Si₆H₂₂N₂O₆P₂ in P2₁/c by GW (G0W0 from r2SCAN) => calculated min. direct gap 6.486 eV
ScGe₂SbTe₅ in P3m1 by HSE06 => calculated min. direct gap 0.697 eV, direction-averaged hole mass mh (harmonic mean) 0.154 mₑ
GeC₂N₄ in Pn-3m by PBEsol => calculated min. direct gap 4.523 eV
CdAg₂SiTe₄ in I-4 by HSE06 => calculated min. direct gap 1.487 eV
ZnMg₃CsPAs₂ in Pmm2, (010) in-plane biaxial strain of -0.5% by HSE06 => calculated min. direct gap 1.719 eV, direction-averaged hole mass mh (harmonic mean) 0.430 mₑ, median energy of optical transitions 4.765 eV
PbSrCu₂Lu₂S₆ in Amm2 by HSE06 => calculated min. direct gap 2.696 eV
CH₇N₇O₄ in Pc, +3.6% biaxial strain parallel to (001), zero out-of-plane strain by r2SCAN+D4 => calculated min. direct gap 3.053 eV
ZnHg₂MgS₄ in R3m by HSE06 => calculated min. direct gap 1.632 eV
TeOCl₄ in I4/m by LDA => calculated min. direct gap 1.043 eV
Hf2SiGeO8 in Cmmm by GW (G0W0 from r2SCAN) => calculated min. direct gap 3.768 eV
TlLi₂AsS₄ in I-42m, (100) in-plane biaxial strain of +1% by SCAN => calculated min. direct gap 1.917 eV
tetragonal barium tungstate, (100) in-plane biaxial strain of +2% by PBEsol => calculated min. direct gap 4.677 eV
CaPS₃ in R-3 by PBEsol+D3(BJ) => calculated min. direct gap 2.761 eV
TeO3 in R-3c by HSE06 => calculated min. direct gap 3.015 eV
ordered P₂Te₀.₂₅Se₂.₇₅ in P1 by HSE06+D3(BJ) => calculated min. direct gap 2.410 eV
C₁₆H₁₂S₂ in P2₁ by r2SCANh => calculated min. direct gap 3.513 eV
Cs₂PtF₆ (cesium hexafluoroplatinate(IV)) in P-3m1 by B3LYP => calculated min. direct gap 5.063 eV
Al₂GaBN₄ in P2/m by WC => calculated min. direct gap 2.323 eV
rhombohedral tungsten disulfide, strained +3% in shear between [1-100] and [11-20] by LDA => calculated min. direct gap 1.902 eV [experiment: unstrained WS2 (3R, R3m): smallest direct gap 2.06 eV (77 K, A exciton transition energy, exciton binding not added)]
tetragonal barium titanate, strained +1.8% in shear between [100] and [001] by HSE06 => calculated min. direct gap 4.062 eV, energy difference ΔE with respect to the unstrained lattice 0.398 meV atom⁻¹, shear stress component 1.530 GPa [experiment: unstrained BaTiO3 (tetragonal, P4mm): smallest direct gap 3.05 eV (single crystal, 298 K, from k^2 extrapolation, optical absorption edge)]
ZrPt4S7Se3 in P3m1, +1.6% biaxial strain in the (0001) plane by MN12-SX => calculated min. direct gap 1.131 eV
La2GeCl2 in R-3m by vdW-DF-C09 => calculated min. direct gap 0.370 eV
orthorhombic beryllium silicon nitride in Pna2₁, (001) in-plane biaxial strain of -1.5% by HSE06 => calculated min. direct gap 6.582 eV, direction-averaged hole mass mh (harmonic mean) 0.911 mₑ, energy difference ΔE with respect to the unstrained lattice 7.603 meV atom⁻¹, mean in-plane stress (negative in compression) -9.872 GPa
RbTe in Pbam, +0.8% uniaxial strain along [100] by HSE06@PBE => calculated min. direct gap 1.718 eV